{"formula": "CoCu", "sg": "R-3m", "xc": "LDA", "net magnetic moment μ [Bohr magnetons per atom]": 0.73}
{"formula": "YFeCu", "sg": "Imma, #74", "case": "-2% isotropic strain within the (001) plane", "xc": "PBE", "net magnetic moment μ [Bohr magnetons per atom]": 0.39}
{"formula": "Rb2MnGe2O6", "sg": "C2221, #20", "xc": "PBE+U", "net magnetic moment μ [Bohr magnetons per atom]": 0.46}
{"formula": "CoNi3Mn4O12", "sg": "C2/m, #12", "xc": "PBE+U", "net magnetic moment μ [Bohr magnetons per atom]": 0.15}
{"formula": "MnAu2", "sg": "I4/mmm, #139", "case": "+3% isotropic strain within the (001) plane", "expt.": "unstrained MnAu2 (I4/mmm): saturation moment per atom = 1.16 μB (in a saturating field, field-induced ferromagnetic state, above 20 kOe)", "xc": "AM05", "net magnetic moment μ [Bohr magnetons per atom]": 1.33}
{"formula": "HfTiFe2H2", "sg": "Amm2, #38", "case": "+1.6% isotropic strain within the (001) plane", "xc": "PBEsol", "remark": "doubtful", "net magnetic moment μ [Bohr magnetons per atom]": 0.06}
{"formula": "Fe8CuNi3", "sg": "P-3m1, #164", "case": "external pressure of 4 GPa", "xc": "PBEsol", "net magnetic moment μ [Bohr magnetons per atom]": 1.75}
{"formula": "IrCo2Al", "sg": "P4/mmm, #123", "xc": "LDA", "remark": "doubtful", "net magnetic moment μ [Bohr magnetons per atom]": 0.08}